Formula & Case & Functional & Remark & Result \\
\hline
amorphous Ga2O3 & O atom (bonded to 3 Ga at 1.83 to 2.01 Å) (the lower in coupling of 2 such), defect-free, quenched sample 8 & r2SCAN with semicore states & such values missed their lab check; a learned potential made the glass & quadrupole coupling C_Q of ¹⁷O 4.67 MHz \\
the aqueous cleavage of the Sn-O bond of Sn(CH3)(OH)2-OSn(OH)2CH3 (a cluster model of a tin-oxo resist) by HO2⁻ (keeping its O-O bond) & 3 further explicit waters, etchant at 1 mol/L, a path on which the metal first binds the new group & ωB97M-V/SMD//B3LYP-D4 & this method missed its lab check; includes the metal's uptake of water; the metal may hold too few waters; forms with a further bridge, which can be much lower, were left out & Gibbs energy of the reactant complex relative to the separated reactants (25 °C) -57.9 kJ/mol; Gibbs energy of the first transition state relative to the separated reactants (Sn-O forms and 2 H transfers, 25 °C) -23.0 kJ/mol; Gibbs energy of the intermediate relative to the separated reactants (with the bond whole and a new group other than water on the metal, 25 °C) -48.9 kJ/mol; Gibbs energy of the second transition state relative to the separated reactants (Sn-O breaks, 25 °C) -26.9 kJ/mol; Gibbs energy of the product complex relative to the separated reactants (25 °C) -29.0 kJ/mol \\
(V_O + N) near the interface of amorphous Al$_2$O$_3$ with overlying orthorhombic Hf$_{0.5}$Zr$_{0.5}$O$_2$(100) & 0.7 Å into the amorphous Al2O3 from interface 1 & HSE06 & one site in one model; a lower structure may be missing; the defect moves or rebonds away from this site; includes a wider rearrangement of the stack; not checked against measurements & binding energy (positive if bound) relative to a free N atom (charge +2 before and after) 1.43 eV \\
AbA BcB CaC AbA BcB CaC AbA polytype of 7-layer MoS$_2$ & sites lettered from the bottom, anions in capitals & rev-vdW-DF2 & not checked against measurements; this method probably binds layers somewhat too strongly & interlayer binding energy (per interface) 22.67 meV/Å² \\
gas-phase ion-pair formation e⁻ + Me2NNH2 → NMe2⁺ (rearranged) + NH2⁻ + e⁻ & parent molecule: 1,1-dimethylhydrazine & PBE0-D3(BJ)//ωB97X-D3(BJ) & not checked against measurements & thermochemical threshold energy at 0 K 7.83 eV \\
OH-terminated α-cristobalite SiO$_2$(101) with 4.9 single Si-OH groups per nm² & band of the O-H stretch of weakly hydrogen-bonded OH bonded to Si (the highest in wavenumber of 3 such; 2 modes per cell) at the reacting site after the step Hf-O-H* + ZrCl4 → Hf-O-ZrCl3* + HCl (earlier: HfCl4 binds at O-H and loses Cl as HCl, then H2O replaces the grafted group's Cl with OH, releasing HCl (three times)), 1.6 nm² cell & r2SCAN+rVV10 & not checked against measurements; the product may have lower forms & infrared intensity (per cell, field normal to the surface) 27 km/mol \\
Sn on the W site at the (114)[1$\bar{1}$0] symmetric tilt grain boundary in C11b WSi$_2$ & substituting for W 1.1 Å from the boundary plane, one solute atom per 0.82 nm² & r2SCAN & not checked against measurements & segregation energy from a substitutional site in bulk WSi2 (negative if bound) -2.29 eV \\
unsupported (001) nanosheet comprising 6 cationic layers of m-HfO$_2$ (P21/c) & 2×1 cell, bare, doped with 1 N for O and 1 F for O per 53 Å² cell, dopants in the second cation layer & LDA on r2SCAN+rVV10 geometries & not checked against measurements & solution energy (taking up HF and NH3 and giving off H2O) 1.831 eV per N; change on doping in the vacuum-level step (face near the dopants minus far face) -0.39 eV \\